Simulation summary

[HSEsol] HfZrCoAs, (100) film, about 10 Å thick (on the ordered crystal's own axes), with P for the outermost As (remark: doubtful): WF = 4.15 eV
[HSE06] CuInSe3Sr(010) surface (space group P21/m), 4.0 Å film: IP = 5.80 eV
[PBEsol] ordered InTe0.25S0.75 (space group Pm): calculated VBM–CBM gap = 0.41 eV
[LDA] SbTe (space group P-3m1), Ta_Sb defect (site 1 of 3), 1 in 18 (remark: doubtful: the moment doesn't fit the electron count, so bands are partly filled on this k-mesh): net spin magnetic moment per cell = 1.858 μB, highest spin magnetic moment among all atomic sites = 0.830 μB
[r2SCAN] MgCd2Te3 (space group Cm), neutral Te vacancy (site 5 of 6), 36-atom cell: calculated maximum gap around the Fermi energy = 1.478 eV, calculated energy of the lowest unoccupied state relative to the highest occupied state = 1.478 eV
[PBEsol] Cu2Y3 (space group Cmmm): Debye temperature ΘD from the average sound velocity = 227.7 K
[MACE-MPA-0 (machine-learned potential)] NTiZr2(100) surface (space group Immm), 8.2 Å film: specific surface energy = 1.95 J m-2
[LDA] NaO4Pt3 (space group Pm-3n), Pd_Pt defect, 1 in 12 (remark: doubtful: it includes the strain energy of another functional's geometry): energy of substitution = -0.08 eV
[HSE06] O3Sr(100) surface (space group Aea2), 17.6 Å film: specific surface energy = 0.48 J m-2
[r2SCAN] TiZrNiSi3 (space group Pm): cell length a = 3.621 Å, cell length b = 3.611 Å, c-axis lattice parameter = 7.182 Å, theoretical density = 5.153 g/cm³, nearest-neighbor distance averaged over all atoms = 2.567 Å, mean interatomic distance between titanium and its 10 nearest neighbouring atoms = 2.590 Å
[OFR2] CdHg2Te3 (space group F222): electronic DOS in a window of about ±0.2 eV centered on the Fermi energy = 0.382 states/eV per atom
[r²SCAN+D3(BJ)] ordered In2SSe1.5Te0.5 (space group Pm) (remark: doubtful: the gap is so narrow that the bands may be inverted): harmonic average of the effective mass of holes over crystal directions = 0.472 m_0
[r2SCAN] ordered PbS0.25Se0.5Te0.25(11-20) surface (space group R3m), 6.5 Å film: electron affinity (EA) = 3.89 eV
[HSEsol] AlNOZn(100) surface (space group Pca21), 13.7 Å film: electron affinity (EA) = 3.29 eV
[HSE06] CaWO4 (space group I41/a), Sn substituting for Ca, 25% Sn: cell length a = 5.309 Å, c-axis lattice parameter = 11.52 Å, ⟨d⟩ from the doped site to its 8 NNs = 2.547 Å, change in average atomic volume = 2.829 %
[HSE12s] As2Be (space group C2/c): calculated maximum gap around the Fermi energy = 1.030 eV, calculated energy of the lowest unoccupied state relative to the highest occupied state = 1.030 eV